Calculated properties

DFT-PBEsol predicts that Sb at the Bi position in BiTeO3I (No. 14) (on 1 of 4 sublattice sites) (remark: doubtful: it includes the strain energy of another functional's geometry) has a substitution energy of 0.60 eV.
AM05 predicts that Cu12InGaSn2 (No. 187) (remark: doubtful: it includes the strain energy of another functional's geometry) has an energy of mixing from Cu6InSn and Cu6GaSn in the P-6m2 structure of 3.215 meV/atom.
DFT-PBEsol predicts that the (100) Pd7InSb2 surface (No. 139) (d_slab = 6.0 Å) has a surface energy of 1.29 J/m².
vdW-DF2 gives a neutral Se interstitial in Ti2Sn2SSe7 (No. 156) (supercell size: 36 atoms, reference: pure elements) (remark: doubtful: it includes the strain energy of another functional's geometry) a formation energy of 1.81 eV.
TM gives a neutral Al vacancy in ZrGaAl2 (P4/mmm) (32-atom cell) a density of states within about 0.4 eV of the Fermi level of 0.394 states/eV per atom.
vdW-DF3-opt1 gives the (11-20) CoCuIn3 surface (No. 156) (d_slab = 8.8 Å) a density of states within about 0.2 eV of the Fermi level of 0.561 states/eV per atom.
PBE0 predicts that N at the O position (site 2 of 3) in Mg2CdSn3O6 (No. 1) (on 1 of 12 sublattice sites) has a calculated gap between filled and empty levels of 1.387 eV, a net spin moment of the cell of 1 μB and a largest spin moment on one atom of 0.272 μB.
hybrid DFT (HSE06) gives Sb at the Se position (site 1 of 2) in Cu3PS2Se2 (No. 31) (on 1 of 8 sublattice sites) (remark: doubtful: it includes the strain energy of another functional's geometry) a substitution energy of 1.59 eV.
DFT (r2SCAN) predicts that the (100) SrSnS2F surface (No. 129) (d_slab = 7.8 Å) has a surface energy of 0.44 J/m².
MS-B86bl predicts that Ca substituting for Mg in MgNiIn5 (P4/mmm) (1 in 4) (remark: doubtful: it includes the strain energy of another functional's geometry) has a substitution energy of -1.27 eV.
AM05 gives the (100) FePt2Ni surface (No. 119) (d_slab = 3.7 Å) a magnetic moment of 1.17 μB per atom.
WC predicts that Rb2AgCoCl6 (No. 164) has a bulk modulus of 13 GPa.
DFT (r2SCAN) gives Co at the Rh position (site 1 of 2) in Ti6Rh7Al16 (No. 225) (on 1 of 7 sublattice sites) a substitution energy of 1.40 eV.
BEEF-vdW predicts that the (100) LaCuIrGe2 surface (No. 119) (d_slab = 4.2 Å) (remark: doubtful: it includes the strain energy of another functional's geometry) has a surface energy of 1.02 J/m².
DFT (r2SCAN) gives a neutral Sn vacancy defect (site 2 of 3) in CdSn5Te6 (No. 12) (supercell size: 36 atoms, reference: pure elements) a formation energy of 0.63 eV.
DFT-PBEsol predicts that a neutral Y-on-Ca antisite in CaYPd5Ge2 (No. 123) (supercell size: 36 atoms) has a density of states within about 0.4 eV of the Fermi level of 0.453 states/eV per atom.
r²SCAN+D3(BJ) predicts that Se at the I position in CsGeBrI2 (No. 1) (on 1 of 14 sublattice sites) has a calculated widest gap near the Fermi level of 0.821 eV and a calculated gap between filled and empty levels of 0.000 eV.
DFT (LDA) predicts that Mg5AgZn2 (I4/mcm) (remark: doubtful: it includes the strain energy of another functional's geometry) has a formation energy of -0.10 eV per atom.
r²SCAN+D3(BJ) gives As at the Se position (site 2 of 3) in PdNb2Se6 (No. 12) (on 1 of 30 sublattice sites) a substitution energy of 1.39 eV.
DFT-PBEsol gives the (10-10) MgScPt surface (No. 189) (d_slab = 12.3 Å) a work function of 3.45 eV.
DFT (r2SCAN) gives a neutral Mn vacancy defect in CaMg2MnSe4 (No. 69) (supercell size: 32 atoms, reference: pure elements) a formation energy of 2.80 eV.
r²SCAN+SOC predicts that La2Pd2PAsO2 (No. 99) has a density of states within about 0.4 eV of the Fermi level of 0.381 states/eV per atom.
Experiment gives ZrO2 (phase not stated) an electron affinity of 2.5 eV. hybrid DFT (HSE06) predicts that the (110) facet of ZrO2 (zirconia) (No. 12) (d_slab = 9.0 Å) has an electron affinity of 2.28 eV.
DFT (r2SCAN) gives NaBiTi2O6 (sodium bismuth titanate) (No. 99) a lattice constant a of 5.359 Å.